With r2SCAN+rVV10, we obtain for an isolated Ru atom adsorbed at the B-type ledge of Ni(111) (triangular microfacet geometry) (remark: this method missed its lab check on barriers; the adatom is metastable, as it's lower once it enters or rearranges the surface) a migration barrier on the upper terrace, by hopping of 0.109 eV, a barrier to adatom hopping along the ascending step edge, on the lower terrace side of 0.486 eV, a step-descent barrier by hopping, from the upper step edge of 0.735 eV, an EES (hopping), descent saddle relative to terrace saddle of 0.814 eV, an Ea for step descent by exchange (initial state at the upper step edge) of 0.012 eV and an ESB for descent by exchange (descent transition state relative to terrace transition state) of 0.092 eV.